First-principles data

## free-standing HfO2 slab (parent phase: polar orthorhombic Pca21, orientation: (011), cation layers: 8), polar axis along c, under -3% biaxial strain, clean surfaces
LDA on r2SCAN+rVV10 geometries results
remark: not checked against measurements; includes the effect of the field from its faces' net charge; it may have no barrier to the lower form; only metastable
(E_slab − N·E_bulk)/(2A), with E_bulk at the same strain as the slab: 2.404 J/m2
ΔE vs. unstrained bulk m-phase (P21/c): 743.4 meV per cation

## non-crystalline InGaZnO4 carrying 6.9 OH per nm² of surface, surface Ga atom (bonded to 5 O; 4.4 Å below the adsorbate-free surface's top heavy atom) beside intact adsorbed BCl3, adsorbed at a surface density of 0.86 × 10¹⁴ per cm²
r2SCAN on r2SCAN+rVV10 geometries results
remark: one small patch, and a learned potential made the glass; the surface is metastable, as it has a lower form; a bond of the surface opens
ground-state q_Bader(Ga): 1.92 e
q_Bader(Ga) with the core hole (hole charge included): 2.30 e

## Si in Fd-3m, shear displacement of 1/2[1-10] across the (111) slip plane, glide set
LDA on r2SCAN geometries results
remark: not checked against measurements
unstable stacking fault energy γ_usf with relaxation only normal to the slip plane: 4359 mJ/m²

## Ru(0001) (clean surface), reaction HfCp(NMe2)3 → C11H22HfN3* + H* (by C-H scission; HfCp(NMe2)3 = (cyclopentadienyl)tris(dimethylamido)hafnium) at a full inhibitor layer of pyridine (bound by pyridine → pyridine*; 2.5 per nm²), lateral cell area 1.57 nm², under 10 Pa of gas
transition-state theory on optB88-vdW//r2SCAN+rVV10 results
remark: not checked against measurements; an unconfirmed saddle; with estimated vibrations
Arrhenius activation energy of the reaction from the adsorbed state at 250 °C: 0.92 eV
log k (base 10, k in s⁻¹) for the surface reaction from the adsorbed state at 250 °C: -0.5
log10 of the fraction of impinging molecules that react at 250 °C: -10.4

## non-crystalline SiO2 bearing 4.1 surface OH groups per nm², reaction O-H* + SiMe3(NHSiMe3) → O-SiMe2(NHSiMe3)* + CH4 (first ligand exchange), lateral cell size 1.45 nm²
HSE06-D3(BJ)//r2SCAN+rVV10 with a CCSD(T) cluster correction results
remark: not checked against measurements; one patch of a glass that a learned potential made
reactant E_ad (negative for exothermic adsorption): -1.22 eV
ΔE_rxn (separated reactants → separated products): -1.99 eV
energy of the adsorbed products relative to the separated reactants, prior to desorption: -2.25 eV
desorption energy of the gas-phase product: 0.26 eV

## 0.5 ML O(3-fold hollow)/Mo(110)-(2×1), Mo atom (in C5MoO5; bonded to 5 C, and to O of the surface) of reacted Mo(CO)6 (split into C5MoO5 (on Mo and O) and CO (on Mo)), adsorbed at a surface density of 0.89 × 10¹⁴ per cm²
r2SCAN ΔSCF on r2SCAN+rVV10 geometries results
remark: not checked against measurements; other products may be lower; less sure for a transition metal in a compound
Mo 3d5/2 core-level shift vs. Mo bonded to 6 C in gaseous molybdenum hexacarbonyl (adsorbate-free surface work function added): -1.57 eV
initial-state part of the Mo 3d5/2 shift (relative to Mo bonded to 6 C in gaseous hexacarbonylmolybdenum, after adding the adsorbate-free surface's work function): 0.92 eV
final-state (screening) part of the Mo 3d5/2 shift (relative to Mo bonded to 6 C in gaseous hexacarbonylmolybdenum, after adding the adsorbate-free surface's work function): -2.49 eV

## InAs in F-43m, Si_As at the ISF on the (111) plane, charge state -1
r2SCAN (VASP) results
Q_Bader(Si), site nearest the fault plane: -0.4 e
minimum Si–In separation for the site nearest the fault plane: 2.572 Å
off-center displacement of Si at the site closest to the fault plane: 0.00 Å
Q_Bader(Si), far from the fault: -0.4 e
shortest Si–In bond length far from the fault: 2.571 Å
off-site shift Δr(Si) at a site remote from the fault: 0.00 Å

## beta-Si3N4 in P63/m, Mg on Si's site, charge -1, spin 1/2, about Cs symmetry, nucleus: N with 2 Si at 1.74 Å and 1 Mg at 2.01 Å, with the most spin
hybrid DFT (HSE06) results
atomic p spin population ρ_p (PAW sphere): 0.488 electrons